Computed values

α-cristobalite SiO2(101) surface with 4.9 single silanol groups/nm², reaction O-Si(OEt)3* + H → O-Si(OEt)2(OCHMe)* + H2 (hydrogen abstraction by a radical; following O-H* + Si(OEt)4 → O-Si(OEt)3* + EtOH; the grafted Si is bonded to one O of the surface), 1.63 nm² cell | HSE06-D3(BJ)//r²SCAN+rVV10 | calculated gap between the highest occupied and lowest unoccupied levels of the unreacted thin slab (surface states included): 7.08 eV | highest occupied orbital energy E_HOMO of the unreacted slab (vacuum level at zero): -7.99 eV | lowest unoccupied eigenvalue of the slab prior to the step (E_vac = 0): -0.90 eV | calculated thin-slab E_g at the TS including surface states: 3.24 eV | calculated thin-slab E_g including surface states after reaction and desorption of any gaseous byproduct: 3.83 eV | slab HOMO energy vs. vacuum after reaction (any gas-phase product removed): -5.09 eV
amorphous Si3N4 slab bearing 4.3 NH2 and 4.3 NH per square nanometer of surface, etch step (*N)3SiF + HF(g) → (*N)2SiF2 + *NH (HF breaking the Si-N back bond, with a neighbouring group of the surface as the proton's relay), at the Si that starts bonded to F at 1.61, N at 1.74, N at 1.74 and N at 1.75 Å, whose 1.74 Å bond breaks, 1.16 nm² cell | HSE06-D3(BJ)//r²SCAN+rVV10 (remark: one patch of a glass that a learned potential made; one site of one small amorphous model; the surface is metastable, as it has a lower form) | calculated gap between the highest occupied and lowest unoccupied levels of the thin slab before reaction, including surface states: 4.51 eV | slab valence band maximum (VBM) including surface states, relative to vacuum, before reaction: -5.37 eV | vacuum-referenced lowest unoccupied eigenvalue of the slab prior to the step: -0.86 eV
dimerized Si0.5Ge0.5(100) with OH at the Si end and H at the Ge end of each dimer, on alternating sides of the row, etch step (*Ge)2(*GeH)Si(OH) + HCl(g) → (*Ge)2(*GeH)SiCl + H2O(g) (HCl replacing OH), at the Si that starts bonded to O at 1.66, Ge at 2.39, Ge at 2.39 and Ge at 2.46 Å, whose 1.66 Å bond breaks, 1.22 nm² cell | HSE06-D3(BJ)//r²SCAN+rVV10 (remark: its k-points omit Γ, so the gap may be too wide; one random arrangement of the alloy) | calculated gap between the highest occupied and lowest unoccupied levels of the thin slab before reaction, including surface states: 1.89 eV | slab valence band maximum (VBM) including surface states, relative to vacuum, before reaction: -4.99 eV | vacuum-referenced lowest unoccupied eigenvalue of the slab prior to the step: -3.10 eV | calculated E_g of the thin slab at the TS, surface states included: 1.90 eV | calculated band gap E_g of the thin slab after reaction (surface states included, any gas-phase product removed): 1.91 eV | slab HOMO energy vs. vacuum after reaction, with any gas-phase product removed: -5.16 eV
(100) face of silicon in the 2×1 reconstruction, with each dimer passivated by one NH2 and one H and NH2 confined to one side of the row, etch step (*Si)2(*SiH)Si(NH2) + HF(g) + HF(g) → (*Si)2(*SiH)SiF + HF(g) + NH3(g) (HF replacing NH2, with a second HF as the proton's relay), 1.18 nm² cell | HSE06-D3(BJ)//r²SCAN+rVV10 (remark: its k-points omit Γ, so the gap may be too wide) | calculated gap between the highest occupied and lowest unoccupied levels of the thin slab before reaction, including surface states: 1.96 eV | slab valence band maximum (VBM) including surface states, relative to vacuum, before reaction: -4.84 eV | vacuum-referenced lowest unoccupied eigenvalue of the slab prior to the step: -2.87 eV | calculated band gap E_g of the thin slab after reaction (surface states included, any gas-phase product removed): 1.99 eV | slab HOMO energy vs. vacuum after reaction, with any gas-phase product removed: -5.05 eV | slab LUMO energy vs. vacuum after reaction, with any gas-phase product removed: -3.07 eV
Ge(100)-(2×1), with one H on each dimer atom, etch step (*Ge)2(*GeH)GeH + H2O(g) + H2O(g) → (*Ge)2(*GeH)Ge(OH) + H2(g) + H2O(g) (H2O replacing H, with a second H2O as the proton's relay), 1.28 nm² cell | HSE06-D3(BJ)//r²SCAN+rVV10 (remark: its k-points omit Γ, so the gap may be too wide) | calculated gap between the highest occupied and lowest unoccupied levels of the thin slab before reaction, including surface states: 1.74 eV | slab valence band maximum (VBM) including surface states, relative to vacuum, before reaction: -5.12 eV | vacuum-referenced lowest unoccupied eigenvalue of the slab prior to the step: -3.38 eV | calculated E_g of the thin slab at the TS, surface states included: 1.76 eV | calculated band gap E_g of the thin slab after reaction (surface states included, any gas-phase product removed): 1.75 eV | slab HOMO energy vs. vacuum after reaction, with any gas-phase product removed: -5.13 eV